## monoclinic RbMnF4·H2O(101) slab (C2/c, #15), H (out of FH) termination above Rb, F (out of FH) and O, from the bulk band edges
DFT-HSE06 results
ionization energy: 6.5 eV

## Ca3AsN (Pnma), (001) surface, ending in 2 Ca over Ca, from the bulk band edges
DFT-HSE06 results
ionization energy: 2.1 eV

## monoclinic UFeSr2O6(10-1) slab (P21/c, #14), O termination above O, from the bulk band edges
r²SCAN+U results
ionization energy: 4.5 eV

## monoclinic Ta2Ca4O9(10-3) slab (P21/c, #14), Ca2Ta2O5 termination above O, from the bulk band edges
DFT-r2SCAN results
ionization energy: 6.5 eV

## orthorhombic NbSr2Li3N4(001) slab (Pnnm, #58), Li2SrN2 termination above Li2Sr2Nb2N4, from the bulk band edges
DFT-r2SCAN results
ionization energy: 3.0 eV

## tetragonal manganese gallium sulfide (MnGa2S4) (I-4, #82), (102) surface, MnGa2S4 termination above MnGa2S4, from the bulk band edges
DFT-r2SCAN results
ionization energy: 6.6 eV

## trigonal rubidium hexafluorohafnate(IV) (Rb2HfF6) (P-3m1, #164), (10-10) surface, Rb termination above F, from the bulk band edges
DFT-r2SCAN results
ionization energy: 7.9 eV

## orthorhombic DySBr(013) slab (Pmmn, #59), Br termination above Dy, Br, 2 S, Dy and Br, from the bulk band edges
r²SCAN+rVV10 results
remark: 4f levels left out
ionization energy: 6.9 eV

## RbYO2 (R-3m), (10-11) surface, ending in half a plane of Rb over O, from the bulk band edges
DFT-r2SCAN results
ionization energy: 3.1 eV

## La2ZrS5 (Pnma), (100) surface, ending in ZrS over 2 S, from the bulk band edges
DFT-r2SCAN results
ionization energy: 5.5 eV

## pyrochlore Mn2Y2O7(211) slab, a half layer of YMn termination above 2 O, from the bulk band edges
r²SCAN+U results
ionization energy: 6.2 eV

## orthorhombic zinc selenite (ZnSeO3) (Pbca, #61), (010) surface, O termination above Se, from the bulk band edges
DFT-HSE06 results
ionization energy: 7.3 eV